DFT results

Task: estimate the GGA-PBEsol result for a neutral Al-site vacancy (next to 4 Al and 10 Mo) in Al3 Mo4 in I4/mmm (35-atom cell, Al-rich growth conditions).
Answer: energy of formation 3.51 eV

Q: What does GGA-PBEsol give for a neutral Ar interstitial in BaIrAlO6 in P312 (54-atom cell, from the pure elements)?
A: The energy of formation is 1.90 eV.

Q: What does r²SCAN give for Bi1 Ge2 Sb1 Se5 in Cm?
A: The formation energy per atom is -0.23 eV/atom.

Q: What does r²SCAN give for As4 Fe1 in C2/m?
A: The lattice constant a is 10.29 Å, the cell parameter along the b axis is 3.752 Å and the unit-cell parameter c is 4.956 Å.

Task: estimate the HSE result for Ag1 Au2 Mg2 in P4/mbm (remark: doubtful).
Answer: DOS within ~0.4 eV of E<sub>F</sub> 0.251 states/eV per atom

Q: What does HSE give for Ag2 Cu1 Fr3 Sb2 in C2/m (remark: doubtful: the cell and its end members may not have kept one structure)?
A: The excess enthalpy over a mechanical mixture of R-3m Fr<sub>3</sub>Ag<sub>3</sub>Sb<sub>2</sub> and R-3m Fr<sub>3</sub>Cu<sub>3</sub>Sb<sub>2</sub> is 0.206 meV atom⁻¹.

Task: estimate the optB88-vdW result for a neutral Ni-site vacancy (6-fold site) in Au1 Ni5 Te8 in I-4m2 (pure-element reservoirs, 28-atom supercell) (remark: doubtful: it includes the strain energy of another functional's geometry).
Answer: energy of formation 1.09 eV

Task: estimate the r²SCAN result for Al3 Ga1 La4 O12 in P-1 (remark: doubtful: the cell is unstable against strain in DFT).
Answer: bulk modulus B 197 GPa

Q: What does GGA-PBEsol give for Rb substituting for Sr in SrCu2O3 in Cmmm (1 in 6)?
A: The DOS within ~0.4 eV of E<sub>F</sub> is 0.297 states/eV per atom.

Task: estimate the r²SCAN result for a neutral interstitial O atom in CaF6Si in R-3, no. 148 (32-atom supercell).
Answer: largest host-atom relaxation distance 1.304 Å

Task: estimate the r²SCAN+SOC result for Al1 H1 Rb1 Sb1(11-20) surface in R3m (17.5 Å thin film).
Answer: electron affinity 2.25 eV

Task: estimate the GGA-PBEsol result for Zn substituting for Cu in Ti2Pt2NiCuAl2 in P-4m2 (1 in 4).
Answer: DOS within ~0.4 eV of E<sub>F</sub> 0.593 states/eV per atom